Within r2SCAN, VGe₂ (I4/mcm) is found to have a magnetic moment of 0.0 μB per atom.
Ag6Mn3Cl14 (P3) was studied in r2SCAN+U, where its magnetic moment equals 0.6 μB per atom.
Within r2SCAN, GaPtV (P2₁/m) is found to have a magnetic moment of 0.0 μB per atom.
Within r2SCAN, Mn₃Zr₂ (Fdd2) is found to have a magnetic moment of 1.6 μB per atom.
Within r2SCAN+U, Mo₂CrInO₈ (P-3m1) is found to have a magnetic moment of 0.0 μB per atom.
Within r2SCAN, Pt₆FeW (C2/m) is found to have a magnetic moment of 0.5 μB per atom.
Ni₂Mn₃CrP₆O₂₄ (P1) was studied in r2SCAN+U, where its magnetic moment equals 0.0 μB per atom.
CuH₃IO₆·H₂O (P2₁2₁2₁) was studied in r2SCAN+rVV10, where its magnetic moment equals 0.0 μB per atom.